DFT results

Task: estimate the HSE06 on r2SCAN geometries result for 4H-SiC:V (P63mc, [V] = 1.3×10²¹ cm⁻³, 2.78% of C sites) (ordered neutral dopants, h site next to 4 Si, undoped-host r2SCAN lattice, site symmetry Cs, no SOC) (remark: not checked against measurements; another form is close in energy, and other methods may prefer it).
Answer: mean energy of the lowest V d resonance in the minority spin channel of the conduction band relative to the VBM 3.84 eV, lowest minority-spin conduction-band V d level, bottom relative to E_VBM 3.68 eV, E_top(lowest minority-spin V d, CB) − E_VBM 3.88 eV, occupation of the lowest minority-spin V d level in the conduction band 0.0 % and share on V of the lowest minority-spin V d level in the conduction band 46 %